Relaxed structures from a DFT study of an O vacancy near the interface of Al2O3 on In0.5Ga0.5As(110)

They can include metastable forms and reference structures, such as a clean host or a free molecule. Learned potentials proposed many of the starting structures, and made any amorphous part.

A reaction's end (Al60As54Ga30H6In24O89), relaxed in r2SCAN:
263
Lattice="11.849 0 0 0 12.4576 0 0.4713 -0.3127 30.4117" pbc="T T T"
As 1.671 4.151 0.115
As 1.632 8.261 0.167
As 7.35 8.274 0.167
As 1.647 0.014 0.292
As 7.808 4.154 0.425
Ga 3.102 6.225 0.469
Ga 9.06 1.907 0.647
Ga 8.886 6.465 0.652
Ga 8.933 10.03 0.72
Ga 2.789 2.128 0.837
Ga 2.743 10.327 0.786
As 7.722 12.288 0.792
H 8.536 12.3 2.07
In 0.232 4.16 2.325
In 0.28 8.25 2.42
In 6.12 4.202 2.494
As 10.443 6.228 2.539
In 6.058 8.245 2.456
In 0.177 12.391 2.474
As 10.493 2.062 2.612
As 4.465 2.153 2.611
As 4.435 6.199 2.568
As 4.407 10.293 2.585
As 10.453 10.273 2.623
In 5.848 -0.026 2.689
As 1.737 -0.015 4.604
Ga 9.013 2.065 4.633
As 1.698 4.163 4.552
As 7.676 4.153 4.607
Ga 3.129 6.199 4.645
Ga 9.049 6.23 4.62
As 1.745 8.263 4.604
As 7.646 8.285 4.565
Ga 9.006 10.358 4.641
As 7.616 -0.011 4.654
Ga 3.069 2.101 4.677
Ga 3.076 10.351 4.67
In 0.135 0.007 6.678
As 4.454 2.088 6.735
As 10.376 2.073 6.702
In 0.124 4.153 6.652
In 6.076 4.153 6.7
As 4.468 6.217 6.712
As 10.379 6.228 6.707
In 0.124 8.302 6.663
In 6.068 8.29 6.668
As 4.476 10.375 6.697
As 10.382 10.388 6.688
In 6.054 0.011 6.76
Ga 3.091 10.392 8.741
As 1.729 0.016 8.761
As 7.66 0.021 8.821
Ga 3.08 2.105 8.805
Ga 9.027 2.093 8.789
As 1.708 4.17 8.755
As 7.661 4.163 8.793
Ga 3.078 6.244 8.754
Ga 9.026 6.242 8.792
As 1.714 8.322 8.75
As 7.667 8.316 8.752
Ga 9.021 10.401 8.754
In 11.987 0.031 10.846
As 4.457 6.249 10.8
In 6.061 8.312 10.825
As 4.487 10.404 10.767
As 10.374 10.412 10.812
In 6.045 0.048 10.894
As 4.444 2.111 10.887
As 10.382 2.108 10.866
In 6.059 4.178 10.877
In 11.991 4.173 10.866
As 10.393 6.251 10.875
In 11.988 8.338 10.854
Ga 3.165 10.418 12.832
Ga 8.925 10.437 12.813
As 1.763 0.011 12.911
Ga 8.995 2.129 12.933
As 1.77 4.191 12.932
Ga 3.113 6.276 12.859
As 7.628 8.316 12.924
As 1.755 8.363 12.918
As 7.611 0.084 12.988
Ga 3.113 2.105 12.993
As 7.628 4.209 12.988
Ga 9.027 6.272 12.956
In 11.849 -0.011 14.848
As 10.256 10.4 14.838
As 4.623 10.501 14.812
As 10.454 2.156 14.944
In 12.056 4.196 15.026
As 4.392 6.264 14.961
As 10.477 6.291 15.004
In 6.026 8.31 15.019
In 11.982 8.457 15
As 4.437 2.113 15.138
In 6.011 4.186 15.086
In 6.223 0.135 15.259
Ga 2.638 6.518 16.688
Ga 3.134 10.459 16.714
Ga 8.82 10.536 16.841
As 1.607 -0.022 16.895
Ga 2.789 2.09 17.018
As 7.918 4.032 16.961
Ga 9.07 6.2 17.023
As 7.607 8.227 17.139
Ga 9.536 1.998 17.245
As 1.519 8.627 17.163
As 1.499 4.326 17.315
As 7.739 0.213 17.436
H 10.311 10.732 17.825
H 4.132 10.684 17.93
H 7.14 4.138 18.252
O 3.595 6.592 18.336
O 10.841 2.832 18.447
H 10.536 8.689 18.369
O 3.389 1.422 18.892
O 9.979 5.556 18.898
Al 11.35 4.451 19.122
O 10.371 0.512 19.193
O 4.982 4.005 19.162
Al 10.951 11.395 19.185
Al 2.089 0.115 19.266
Al 3.779 5.221 19.402
O 5.118 8.989 19.544
Al 3.838 7.79 19.6
Al 7.021 8.423 19.608
O 8.131 9.81 19.592
Al 9.773 8.85 19.733
O 0.769 11.119 19.654
Al 11.152 1.833 19.997
Al 4.016 2.622 20.009
O 8.62 7.556 19.997
O 6.289 11.474 20.064
O 2.77 4.019 20.244
O 3.169 11.234 20.23
O 1.094 1.312 20.283
Al 8.968 5.935 20.301
Al 4.83 10.573 20.307
O 5.941 2.224 20.429
Al 6.221 3.94 20.442
O 0.716 5.623 20.447
O 2.267 8.301 20.372
O 4.484 6.436 20.545
Al 1.852 10.059 20.503
O 7.321 5.298 20.589
O 10.13 10.591 20.65
Al 8.112 11.108 20.718
Al 6.331 0.595 20.76
O 10.916 3.575 20.751
O 11.22 8.336 20.853
Al 0.802 7.301 20.972
O 8.059 0.428 21.122
O 6.598 7.925 21.378
Al 1.675 4.537 21.53
Al 5.909 6.27 21.618
O 3.537 2.08 21.69
O 10.679 1.193 21.753
Al 1.846 1.714 21.816
O 5.407 4.429 21.944
O 9.812 5.853 21.91
Al 11.156 9.862 21.983
O 5.236 0.349 22.067
O 1.167 9.92 22.134
O 4.948 10.145 22.088
Al 9.003 1.346 22.242
Al 10.199 4.13 22.281
O 7.769 10.402 22.36
O 1.133 3.131 22.549
Al 6.419 9.215 22.545
O 8.719 3.08 22.619
O 2.626 5.375 22.75
O 0.581 6.994 22.772
O 1.409 0.432 22.986
Al 4.817 1.914 23.006
Al 10.626 7.114 22.989
Al 11.46 0.369 23.091
O 5.197 6.533 23.201
O 10.403 8.833 23.235
Al 4.744 11.552 23.234
O 10.989 11.188 23.263
Al 4.324 4.966 23.373
O 8.923 0.383 23.727
Al 1.954 9.615 23.704
O 11.12 4.297 23.76
O 2.881 8.129 23.838
O 6.44 1.899 23.897
Al 7.954 11.319 23.916
Al 1.966 6.555 23.954
Al 7.579 3.238 24.124
O 4.265 3.352 24.073
O 3.204 10.834 24.138
O 4.088 0.669 24.163
O 6.114 8.702 24.183
O 6.257 11.621 24.175
Al 0.458 2.926 24.347
O 11.184 1.475 24.43
Al 4.518 7.604 24.417
Al 2.344 0.511 24.508
O 10.129 6.65 24.619
Al 10.703 10.006 24.605
O 6.901 4.693 24.662
O 3.592 5.979 24.939
O 0.69 9.668 24.906
O 2.061 2.181 24.989
O 8.846 10.234 24.96
Al 5.99 0.591 25.286
Al 9.482 1.215 25.254
Al 11.231 5.285 25.279
O 8.811 2.864 25.36
O 0.905 6.346 25.424
Al 3.687 2.743 25.611
O 12.093 3.794 25.898
Al 6.547 8.475 25.899
O 7.706 0.425 25.981
Al 3.329 10.973 25.976
O 2.057 -0.256 26.059
O 7.519 6.975 26.058
Al 9.273 6.994 26.143
O 4.815 8.138 26.139
O 5.018 1.757 26.35
Al 6.845 5.275 26.286
O 4.938 11.432 26.303
O 10.764 10.299 26.375
Al 3.777 5.569 26.672
O 2.99 3.945 26.771
O 10.185 5.609 26.771
O 2.518 9.663 26.829
Al 0.651 9.92 26.768
Al 8.971 10.069 26.786
O 10.065 1.369 26.907
O 7.127 9.781 26.931
O 5.375 5.402 27.096
Al 8.976 3.012 27.164
Al 1.176 6.785 27.163
Al 1.321 3.637 27.304
O 9.446 8.338 27.273
O 7.73 4.279 27.484
O 2.895 6.923 27.457
Al 3.732 8.526 27.535
O 12.141 8.25 27.582
Al 7.917 0.311 27.745
Al 5.755 10.702 27.701
Al 1.761 0.277 27.844
O 0.942 1.932 27.84
O 0.728 5.246 27.977
O 0.496 11.418 27.97
O 9.066 11.429 27.989
Al 4.967 1.183 28.098
O 3.402 0.52 28.244
O 6.278 -0.156 28.314
Al 11.082 1.817 28.254
O 8.021 1.964 28.288
O 10.397 3.467 28.327
Al 10.839 5.175 28.361
O 4.727 9.559 28.493
Al 10.654 8.226 28.615
Al 10.718 11.449 28.787
Al 6.938 3.305 28.858
O 5.416 2.55 29.044
O 10.498 6.582 29.353
O 10.696 0.672 29.515
O 10.578 9.782 29.49
H 4.653 5.923 29.742

A reaction's end (Al60As54Ga30H6In24O89), relaxed in HSE06:
263
Lattice="11.849 0 0 0 12.4576 0 0.4713 -0.3127 30.4117" pbc="T T T"
As 1.678 4.142 0.149
As 1.653 8.238 0.193
As 7.372 8.263 0.2
As 1.657 12.451 0.307
As 7.819 4.132 0.428
Ga 3.127 6.203 0.493
Ga 9.082 1.902 0.655
Ga 8.907 6.45 0.668
Ga 8.964 10.019 0.741
Ga 2.754 10.309 0.826
As 7.763 12.274 0.836
Ga 2.793 2.111 0.868
H 8.591 12.287 2.108
In 0.259 4.138 2.361
In 0.305 8.224 2.444
In 6.146 4.172 2.512
In 6.088 8.222 2.491
In 0.203 12.371 2.496
As 10.521 2.041 2.624
As 4.492 2.124 2.631
As 4.472 6.174 2.589
As 10.469 6.203 2.555
As 4.44 10.269 2.611
As 10.488 10.251 2.646
In 5.876 12.406 2.714
As 1.762 -0.048 4.625
As 1.727 4.129 4.581
As 7.701 4.117 4.623
Ga 9.077 6.196 4.639
As 1.773 8.229 4.624
As 7.673 8.253 4.597
As 7.643 -0.045 4.677
Ga 9.045 2.031 4.653
Ga 3.102 2.065 4.704
Ga 3.162 6.165 4.668
Ga 3.106 10.318 4.696
Ga 9.039 10.326 4.671
In 0.169 -0.036 6.702
As 10.415 2.031 6.722
In 0.16 4.11 6.681
In 6.11 4.109 6.72
As 4.509 6.176 6.734
As 10.418 6.185 6.723
In 0.157 8.262 6.683
In 6.104 8.251 6.702
As 4.515 10.335 6.721
As 10.418 10.347 6.725
In 6.093 -0.032 6.79
As 4.494 2.044 6.761
As 1.759 -0.035 8.785
Ga 9.068 2.043 8.816
Ga 3.12 2.051 8.835
As 1.744 4.118 8.781
As 7.696 4.11 8.809
Ga 3.117 6.193 8.778
Ga 9.065 6.189 8.811
As 1.749 8.272 8.765
As 7.703 8.265 8.784
Ga 3.127 10.343 8.765
Ga 9.061 10.351 8.805
As 7.696 -0.028 8.852
As 4.512 6.186 10.819
As 4.535 10.346 10.789
In 0.174 -0.029 10.872
In 6.091 -0.012 10.931
As 4.489 2.048 10.918
As 10.427 2.052 10.897
In 0.189 4.113 10.894
In 6.103 4.112 10.895
As 10.439 6.189 10.889
In 0.172 8.283 10.862
In 6.105 8.257 10.86
As 10.412 10.355 10.879
As 1.8 -0.061 12.932
Ga 3.168 6.2 12.878
As 1.812 8.284 12.902
Ga 3.212 10.354 12.854
Ga 8.971 10.373 12.911
As 7.654 0.02 13.027
Ga 3.163 2.026 13.032
Ga 9.039 2.064 12.971
As 1.814 4.118 12.963
As 7.66 4.142 13.008
Ga 9.064 6.202 12.964
As 7.669 8.251 12.959
As 4.693 10.447 14.825
In 11.888 -0.098 14.863
In 12.029 8.378 14.947
As 10.494 2.067 14.988
In 12.069 4.124 15.031
As 4.441 6.213 14.988
As 10.493 6.217 15.013
As 10.311 10.308 14.952
In 6.032 4.112 15.099
In 6.085 8.259 15.06
As 4.5 2.02 15.172
In 6.325 0.038 15.326
Ga 2.652 6.485 16.68
Ga 3.195 10.46 16.713
As 1.66 -0.045 16.894
Ga 2.821 2.083 17.029
As 7.916 3.843 16.967
Ga 8.995 6.028 16.975
As 1.571 8.632 17.107
As 7.656 8.12 17.193
Ga 9.145 10.319 17.159
Ga 9.618 1.79 17.314
As 1.494 4.307 17.32
As 7.866 0.013 17.479
H 11.202 7.993 18.017
H 4.172 10.663 17.958
H 7.127 4.025 18.249
H 10.648 7.512 18.212
O 3.579 6.611 18.337
O 10.828 2.814 18.473
O 3.371 1.448 18.911
O 9.912 5.49 18.902
O 10.472 0.483 19.035
Al 11.309 4.43 19.126
Al 10.899 11.306 19.11
O 4.938 4.045 19.154
Al 2.065 0.125 19.27
Al 3.743 5.257 19.415
Al 3.812 7.82 19.585
Al 6.992 8.415 19.615
O 5.106 9.001 19.555
Al 9.69 9.079 19.681
O 7.995 9.85 19.666
O 0.714 11.142 19.665
O 8.72 7.648 19.937
Al 11.162 1.801 19.975
Al 3.985 2.667 20.012
O 6.22 11.551 20.058
O 2.728 4.06 20.247
O 3.128 11.24 20.211
O 1.087 1.325 20.289
Al 8.945 6.004 20.278
O 2.242 8.33 20.345
Al 4.798 10.599 20.284
O 5.906 2.284 20.424
Al 6.194 4 20.41
O 0.666 5.683 20.416
O 4.453 6.476 20.546
Al 1.805 10.073 20.479
O 7.289 5.374 20.553
O 11.26 8.539 20.63
O 10.014 10.708 20.71
Al 8.043 11.177 20.744
Al 6.277 0.657 20.756
O 10.936 3.581 20.763
Al 0.744 7.374 20.906
O 8.005 0.497 21.111
O 6.622 7.931 21.381
Al 1.607 4.588 21.504
Al 5.879 6.301 21.611
O 10.634 1.172 21.69
O 3.516 2.133 21.694
Al 1.831 1.761 21.811
O 5.388 4.479 21.923
O 9.784 5.9 21.889
Al 11.134 9.933 21.936
O 5.203 0.402 22.075
O 1.143 9.953 22.119
O 4.926 10.181 22.073
Al 8.977 1.379 22.228
Al 10.18 4.17 22.255
O 7.711 10.46 22.376
O 1.106 3.172 22.539
Al 6.394 9.247 22.528
O 8.713 3.111 22.609
O 2.567 5.419 22.724
O 0.521 7.061 22.707
O 1.381 0.479 22.974
Al 4.791 1.956 23.005
Al 10.584 7.129 23.006
Al 11.434 0.401 23.056
O 5.154 6.563 23.186
O 10.385 8.86 23.151
Al 4.72 11.589 23.222
Al 4.265 5.008 23.337
O 10.988 11.22 23.26
O 8.902 0.411 23.709
O 11.1 4.364 23.732
Al 1.924 9.657 23.683
O 2.844 8.168 23.81
O 6.414 1.944 23.895
Al 1.918 6.608 23.916
Al 7.917 11.359 23.931
Al 7.566 3.27 24.114
O 4.241 3.401 24.058
O 3.17 10.879 24.119
O 4.058 0.714 24.162
O 6.082 8.721 24.161
O 6.22 11.663 24.175
Al 0.433 2.968 24.311
O 11.145 1.532 24.371
Al 4.477 7.635 24.394
Al 2.316 0.548 24.493
O 10.094 6.7 24.628
Al 10.682 10.019 24.569
O 6.924 4.733 24.652
O 3.539 6.018 24.906
O 0.661 9.678 24.884
O 8.831 10.25 24.934
O 2.03 2.217 24.973
Al 9.465 1.25 25.227
Al 5.961 0.634 25.272
Al 11.202 5.319 25.267
O 8.789 2.888 25.35
O 0.865 6.386 25.391
Al 3.663 2.771 25.588
O 12.061 3.824 25.863
Al 6.515 8.489 25.877
O 2.024 -0.223 26.039
O 7.685 0.442 25.953
Al 3.295 11.008 25.957
O 7.491 6.997 26.062
O 4.783 8.157 26.11
Al 9.239 7.016 26.155
O 4.987 1.785 26.339
Al 6.823 5.29 26.278
O 10.741 10.302 26.343
O 4.901 11.456 26.291
Al 3.743 5.6 26.633
O 2.961 3.974 26.741
Al 0.621 9.937 26.746
O 10.159 5.629 26.757
O 2.488 9.692 26.803
Al 8.954 10.082 26.762
O 10.052 1.387 26.874
O 7.105 9.8 26.895
O 5.337 5.421 27.047
Al 1.148 6.806 27.137
Al 8.95 3.026 27.15
Al 1.293 3.654 27.258
O 9.42 8.359 27.275
O 2.866 6.95 27.428
O 7.694 4.282 27.481
Al 3.703 8.552 27.502
O 12.12 8.268 27.57
Al 7.896 0.318 27.716
Al 5.73 10.716 27.668
Al 1.734 0.3 27.821
O 0.917 1.959 27.819
O 0.71 5.258 27.944
O 0.469 11.441 27.947
O 9.049 11.443 27.964
Al 4.938 1.19 28.08
O 3.37 0.536 28.233
Al 11.057 1.834 28.228
O 6.258 -0.147 28.285
O 8.016 1.964 28.27
O 10.376 3.485 28.299
Al 10.824 5.19 28.34
O 4.711 9.567 28.456
Al 10.636 8.242 28.608
Al 10.696 11.464 28.773
Al 6.932 3.292 28.86
O 5.414 2.54 29.033
O 10.493 6.592 29.336
O 10.679 0.689 29.49
O 10.568 9.798 29.479
H 4.676 5.899 29.757

A reaction's end (Al60As54Ga30H6In24O89), relaxed in HSE06:
263
Lattice="11.849 0 0 0 12.4576 0 0.4713 -0.3127 30.4117" pbc="T T T"
As 1.653 4.149 0.145
As 1.623 8.25 0.186
As 7.351 8.265 0.161
As 1.638 0.011 0.307
As 7.813 4.148 0.429
Ga 3.092 6.214 0.487
Ga 9.067 1.907 0.633
Ga 8.895 6.46 0.641
Ga 8.939 10.025 0.701
Ga 2.731 10.321 0.808
As 7.744 12.283 0.815
Ga 2.765 2.124 0.87
H 8.565 12.294 2.091
In 0.216 4.154 2.341
In 0.268 8.242 2.427
In 6.056 8.234 2.446
In 6.112 4.193 2.484
As 10.435 6.222 2.542
In 0.16 12.384 2.474
As 4.465 2.144 2.619
As 10.486 2.055 2.611
As 4.437 6.191 2.575
As 4.41 10.282 2.591
As 10.447 10.264 2.614
In 5.84 12.422 2.671
As 1.717 -0.029 4.6
As 7.591 -0.025 4.642
Ga 8.991 2.05 4.62
As 1.68 4.15 4.559
As 7.653 4.138 4.6
Ga 3.114 6.185 4.645
Ga 9.027 6.218 4.611
As 1.729 8.25 4.604
As 7.621 8.272 4.563
Ga 8.983 10.345 4.62
Ga 3.052 2.085 4.675
Ga 3.061 10.338 4.668
In 11.945 4.136 6.645
In 11.945 8.285 6.646
In 0.108 -0.012 6.664
In 6.026 -0.006 6.74
As 4.431 2.07 6.732
As 10.357 2.054 6.687
In 6.047 4.134 6.68
As 4.446 6.198 6.716
As 10.358 6.211 6.695
In 6.038 8.272 6.659
As 4.454 10.358 6.699
As 10.36 10.37 6.665
As 1.676 8.299 8.734
As 7.625 8.293 8.745
Ga 3.053 10.369 8.735
Ga 8.983 10.378 8.716
As 1.687 -0.007 8.752
As 7.621 0 8.801
Ga 3.04 2.082 8.792
Ga 8.994 2.069 8.764
As 1.665 4.147 8.752
As 7.625 4.139 8.77
Ga 3.039 6.22 8.751
Ga 8.989 6.22 8.77
In 11.944 0.001 10.832
As 10.345 2.08 10.843
In 6.011 4.149 10.836
As 4.417 6.221 10.801
In 6.014 8.284 10.813
In 11.939 8.31 10.821
As 4.448 10.375 10.765
As 10.334 10.385 10.767
In 5.994 0.023 10.86
As 4.401 2.086 10.87
In 11.947 4.149 10.858
As 10.35 6.223 10.852
Ga 8.86 10.407 12.742
Ga 3.123 10.385 12.832
As 1.719 -0.02 12.896
Ga 8.932 2.088 12.887
As 1.722 4.168 12.927
As 7.559 4.17 12.949
Ga 8.958 6.231 12.914
Ga 3.071 6.256 12.867
As 1.706 8.333 12.878
As 7.564 8.281 12.919
As 7.538 0.045 12.96
Ga 3.06 2.075 12.972
As 10.224 10.367 14.727
In 11.813 -0.05 14.832
As 4.544 10.444 14.847
As 10.405 2.11 14.88
As 10.411 6.238 14.948
In 11.909 8.397 14.922
In 5.92 4.165 15.025
In 11.998 4.154 15.007
As 4.323 6.254 14.999
As 4.372 2.083 15.117
In 6.002 8.288 15.051
In 6.139 0.093 15.226
Ga 2.54 6.474 16.741
Ga 2.996 10.348 16.717
Ga 8.874 10.576 16.761
As 1.557 -0.073 16.897
As 7.82 4.013 16.883
Ga 2.745 2.036 17.019
Ga 8.995 6.162 16.959
Ga 9.357 1.946 17.098
As 7.65 8.261 17.148
As 1.339 8.54 17.137
As 1.397 4.243 17.331
As 7.653 0.153 17.389
H 10.344 10.893 17.565
H 3.951 10.459 17.98
H 7.052 4.088 18.177
O 10.633 2.613 18.404
O 3.536 6.608 18.367
O 9.917 5.462 18.821
H 10.789 9.367 18.782
O 3.365 1.43 18.877
Al 11.161 4.222 18.957
Al 10.968 11.151 19.149
O 4.993 4.03 19.161
Al 2.074 0.093 19.268
O 10.367 0.262 19.285
Al 3.795 5.25 19.437
Al 3.868 7.824 19.602
Al 7.08 8.464 19.608
O 5.166 9.013 19.572
O 8.19 9.847 19.68
O 0.81 11.064 19.665
O 8.726 7.571 19.91
Al 11.092 1.666 19.972
Al 4.023 2.628 19.991
Al 9.796 8.939 19.97
O 6.326 11.496 20.093
O 2.806 4.026 20.248
O 1.071 1.277 20.27
Al 9.007 5.937 20.266
O 3.214 11.266 20.267
O 5.942 2.243 20.424
Al 6.232 3.965 20.438
O 2.317 8.359 20.396
Al 4.875 10.592 20.357
O 4.545 6.474 20.528
O 7.348 5.325 20.555
O 0.854 5.718 20.557
Al 1.912 10.095 20.571
O 10.896 3.532 20.658
Al 6.348 0.617 20.78
Al 8.19 11.159 20.798
O 10.13 10.593 20.857
O 11.215 8.301 21.007
Al 0.884 7.352 21.067
O 8.068 0.479 21.158
O 6.697 7.948 21.383
Al 1.737 4.577 21.546
Al 5.958 6.302 21.608
O 3.543 2.074 21.67
O 10.681 1.207 21.773
Al 1.841 1.733 21.782
O 5.459 4.472 21.947
O 9.864 5.865 21.868
O 5.252 0.36 22.082
Al 11.208 9.896 22.115
O 4.987 10.152 22.126
Al 10.263 4.14 22.224
O 1.209 9.929 22.192
Al 9.015 1.388 22.276
O 7.79 10.441 22.422
O 1.15 3.155 22.517
O 8.755 3.122 22.626
Al 6.468 9.231 22.567
O 2.683 5.38 22.798
O 0.648 7.064 22.858
O 1.421 0.471 22.985
Al 4.823 1.925 22.996
Al 10.683 7.155 22.966
Al 11.477 0.402 23.113
O 5.231 6.577 23.184
O 10.445 8.862 23.343
Al 4.77 11.571 23.262
Al 4.388 4.995 23.39
O 11.064 11.224 23.375
O 8.955 0.409 23.747
O 11.166 4.321 23.721
Al 1.985 9.621 23.77
O 6.464 1.929 23.882
O 2.931 8.151 23.888
Al 2.026 6.569 23.991
Al 7.975 11.358 23.977
Al 7.598 3.274 24.123
O 4.293 3.366 24.055
O 4.106 0.693 24.167
O 6.167 8.711 24.204
O 3.222 10.863 24.162
O 6.275 11.656 24.204
Al 0.488 2.958 24.316
O 11.202 1.525 24.427
Al 4.571 7.623 24.433
Al 2.362 0.536 24.503
O 10.153 6.64 24.587
O 6.878 4.7 24.682
Al 10.742 10.041 24.694
O 2.083 2.209 24.975
O 3.671 5.998 24.959
O 0.726 9.689 24.974
O 8.892 10.293 25.017
Al 11.27 5.307 25.249
Al 6.018 0.645 25.278
Al 9.513 1.263 25.252
O 8.824 2.9 25.363
O 0.954 6.35 25.445
Al 3.708 2.763 25.591
O 12.119 3.816 25.87
Al 6.586 8.48 25.923
O 7.722 0.462 25.977
Al 3.345 11.011 26
O 2.081 -0.214 26.066
O 7.553 6.976 26.055
Al 9.308 6.994 26.115
O 4.859 8.15 26.155
O 5.029 1.776 26.344
Al 6.863 5.288 26.305
O 4.955 11.438 26.325
O 10.798 10.304 26.461
Al 3.82 5.586 26.693
O 10.23 5.624 26.748
O 3.019 3.965 26.757
Al 0.694 9.927 26.822
Al 8.991 10.074 26.826
O 10.087 1.397 26.902
O 2.556 9.692 26.86
O 7.154 9.785 26.956
O 5.409 5.422 27.141
Al 8.995 3.029 27.168
Al 1.212 6.788 27.178
Al 1.343 3.651 27.268
O 9.471 8.33 27.255
O 7.755 4.292 27.49
O 2.931 6.943 27.465
Al 3.772 8.545 27.541
O 12.178 8.249 27.605
Al 7.929 0.332 27.737
Al 5.776 10.713 27.711
Al 1.785 0.307 27.85
O 0.962 1.958 27.834
O 0.761 5.244 27.977
O 0.538 11.441 27.99
O 9.073 11.455 27.996
Al 4.983 1.191 28.091
O 6.298 -0.142 28.315
O 3.421 0.532 28.264
Al 11.103 1.839 28.25
O 8.046 1.979 28.287
O 10.415 3.486 28.322
Al 10.869 5.187 28.34
O 4.765 9.563 28.51
Al 10.672 8.226 28.603
Al 10.737 11.46 28.762
Al 6.956 3.314 28.853
O 5.44 2.559 29.025
O 10.511 6.582 29.34
O 10.708 0.685 29.499
O 10.577 9.789 29.466
H 4.641 5.913 29.753
